Simulation summary

MgMnIr2 (P4/mmm) / r²SCAN / formation energy -0.40 eV/atom
Sr4YTi5O15 (C2/m) / r2SCAN+U / resistivity times mean free path along worst axis 48.6 ×10⁻¹⁶ Ω m² / spin polarisation of current 86 %
Ti6AuSb (Pm-3) / r²SCAN / nearest neighbours (Ti–Ti) 2.50 Å / nearest neighbours (Ti–Au) 2.86 Å / nearest neighbours (Ti–Sb) 2.89 Å
scheelite-type NaLaMo2O8 (I-4) / r²SCAN / gap slope with pressure -1.9 meV/GPa / theoretical gap slope with log volume 0.14 eV / theoretical least direct gap slope with log volume 0.26 eV / hydrostatic bulk modulus 71.0 GPa